When the (010) surface of SnSi2Ge3 (space group Imm2) (12.1 Å film, hydrogen-capped) is calculated with PET-OMat-S+D3(BJ) (machine-learned potential), the surface energy referenced to the bulk and molecular H2 is 0.344 J m⁻².
When orthorhombic Fe2CoNi3B6 (iron cobalt nickel boride) (space group Amm2) is calculated with DFT (PBEsol), the electronic DOS in a window of about ±0.4 eV centered on the Fermi energy is 0.483 states/eV per atom, the spin polarization around the Fermi energy is -10.38 % and the largest on-site spin moment is 1.008 μB.
When Au3NbSe2S2 (space group Cmm2) is calculated with DFT (PBE), the conduction-band effective mass is 0.22 m₀.
We ran DFT (PBE) on a (001)-oriented surface of NaCl-type CrTe (thickness t = 17.2 Å) and found that its total magnetic moment per atom is 2.00 μ_B/atom.
When neutral Sb on the Cr site in CuAl2-type CrSb2 (24 atoms/cell) is calculated with DFT (PBE), the average outward relaxation of the first-neighbor shell around the defect is 0.143 Å and the maximum atomic displacement in the host lattice is 0.192 Å.
We ran SevenNet-0 (machine-learned potential) on monoclinic HfTiC2 (hafnium titanium carbide) (space group C2/m) and found that its formation energy is -0.91 eV atom⁻¹.
We ran DFT (PBEsol) on Cd3Zn2S3Se2 (space group Cm) and found that its calculated maximum gap around the Fermi energy is 0.671 eV and its calculated E_LUMO − E_HOMO is 0.671 eV.
When hexagonal AuCuSn2 intermetallic (space group P-6m2) is calculated with DFT (PBEsol) (remark: doubtful), the electronic DOS in a window of about ±0.4 eV centered on the Fermi energy is 0.337 states/eV per atom.
We ran MACE-MPA-0 (machine-learned potential) on orthorhombic FeCoNi2B2 (iron cobalt nickel boride) (space group Fmm2) and found that its softest optical mode frequency at q = 0 (negative if unstable) is 113.1 cm-1.
When a substitutional Zn impurity at the In site (11-fold site) in trigonal Pd2In3 intermetallic (space group P-3m1) (substitution level 1/18) is calculated with DFT (PBEsol) (remark: doubtful: it includes the strain energy of another functional's geometry), the energy of substitution is 0.30 eV.
We ran PW91 on N substituting for O (site 2 of 3) in TiSi3O8 (space group Immm) (1 in 24) (remark: doubtful: it includes the strain energy of another functional's geometry) and found that its energy of substitution is 4.43 eV.
When a (11-20)-oriented surface of trigonal C2Si (space group P3m1) (thickness t = 4.4 Å) is calculated with PET-MAD-S 1.6 (machine-learned potential), the surface energy γ is 2.28 J m⁻².
We ran DFT (LDA) on monoclinic In2GaAs3 (indium gallium arsenide) (space group Cm) and found that its average volume per atom is 25.7 Å3/atom.
We ran RPBE on a (110)-oriented surface of orthorhombic Ni2GeSi (space group Pmm2) (thickness t = 6.9 Å) (remark: doubtful: it includes the strain energy of another functional's geometry) and found that its surface energy γ is 0.62 J m⁻².
When tetragonal SrCdSi3 (strontium cadmium silicide) (space group I4mm) is calculated with DFT (PBE), the electronic DOS in a window of about ±0.2 eV centered on the Fermi energy is 0.318 states/eV per atom.
When a substitutional Ag impurity at the Cu site in hexagonal Au2CuSn3 intermetallic (space group P63/mcm) (doped with 25% silver) is calculated with DFT (PBE), the electronic DOS in a window of about ±0.4 eV centered on the Fermi energy is 0.357 states/eV per atom.